Simulation summary

Sr2NbMoO6 [C2/m] by r²SCAN+rVV10 -> net magnetization 0.00 μB/atom
Fe13Ti7O30 [P1] by r²SCAN+U -> net magnetization 0.24 μB/atom
AgCr(SO4)2 [C2/m] by r²SCAN+U -> net magnetization 0.00 μB/atom
DyPt2Si2 [P4/nmm] by DFT (r2SCAN) (remark: 4f moments left out) -> net magnetization 0.00 μB/atom
RbAuS3 [C2/c] by r²SCANh -> net magnetization 0.00 μB/atom
CaZrV2O8 [I-4m2] by hybrid DFT (HSE06) -> net magnetization 0.00 μB/atom
BaMg2Cu [Cmcm] by DFT (r2SCAN) -> net magnetization 0.00 μB/atom
Ni11NbO8(BO3)4 [C2/c] by r²SCAN+U (remark: the magnetic order is undecided) -> net magnetization 0.03 μB/atom